DFT results

## double perovskite PtCoLa2O6
r²SCAN+U shifted to the HSE06 gap results
refractive index at long wavelengths: 2.35
electronic permittivity: 5.50
refractive index at 589 nm: 2.45
birefringence at long wavelengths: 0.017
birefringence at 589 nm: 0.021
Abbe number: 16

## indium protactinium chloride In2PaCl6 (No. 14)
r²SCAN+rVV10 shifted to the HSE06 gap results
onset of direct absorption at 1 per μm: 3.89 eV
theoretical onset above band gap: 0.63 eV
onset of direct absorption at 10 per μm: 5.75 eV
direct absorption at 589 nm: 0.00 per μm
efficiency of an ideal solar cell 0.5 μm thick by direct absorption: 0.4 %

## La-Ir-Cu compound La3Ir2Cu4 (No. 12)
r2SCAN results
mean interband ε2 from 800 to 2500 nm: 32

## Sc-Fe-Al compound ScFe8Al3 (No. 156)
r2SCAN results
electrons per atom (filled shells, Sc 3d): 2.0
band centre from the Fermi level (filled shells, Sc 3d): -1.93 eV
electrons per atom (filled shells, Fe 3d): 6.8
band centre from the Fermi level (filled shells, Fe 3d): -2.45 eV
electrons per atom (filled shells, Al 3p): 2.6
band centre from the Fermi level (filled shells, Al 3p): -3.63 eV